Computed values

[r²SCAN] Cu2ZrTe3 (C2/m), (001) surface, 21.4 Å film: WF = 4.26 eV
[DFT-LDA] Tl5BiTe4 (010) surface (C2/m), 9.0 Å thin film (remark: doubtful: it includes the strain energy of another functional's geometry): surface energy γ = 0.33 J/m2
[GGA-PBEsol] CoRh4 (I4/m): net magnetization = 0.39 μB/atom
[HSE] Ta3WCu4Al4 (Cm), titanium substituting for tantalum (next to 7 Al, 5 Cu, 1 Ta and 3 W), 1 of 9 replaced: density of electronic states g(E) within roughly 0.4 eV on either side of the Fermi level = 0.300 states/eV per atom
[r²SCAN+SOC] D022 Pd3In, mercury substituting for indium, 1 of 8 replaced: density of electronic states g(E) within roughly 0.4 eV on either side of the Fermi level = 0.519 states/eV per atom
[DFT-LDA] ilmenite-type zinc metagermanate: effective mass of electrons = 0.23 m₀
[r²SCAN] ScGe2 (Cmcm), (001) surface, 5.7 Å film: WF = 3.93 eV
[SG4] SrAg2AlSe4 (001) surface (I222), 7.8 Å thin film (remark: doubtful: it includes the strain energy of another functional's geometry): surface energy γ = 0.36 J/m2